DFT-r2SCAN run on amorphous In-Ga-Zn oxide (In:Ga:Zn = 2:1:3), O atom (bonded to 2 In, 1 Ga and 1 Zn; 2.22 Å from the defect) at interstitial H (charge +1; as a hydroxyl; nearest metals Zn at 2.4 Å, In at 2.5 Å, Zn at 2.7 Å, In at 2.7 Å and Ga at 3.0 Å) (remark: such values missed their lab check; a learned potential made the glass; includes a lasting rearrangement of the glass) finished: ¹⁷O quadrupole coupling C_Q (eQV_zz/h) = -3.60 MHz, EFG asymmetry parameter η = 0.71
DFT-r2SCAN run on non-crystalline In–Ga–Zn oxide with [In]:[Ga]:[Zn] = 2:3:1, O atom (bonded to 2 Ga at 1.77 to 1.82 Å), sample 7, generated by quenching, no defect introduced (remark: such values missed their lab check; a learned potential made the glass) finished: ¹⁷O quadrupole coupling C_Q (eQV_zz/h) = 5.36 MHz, EFG asymmetry parameter η = 0.38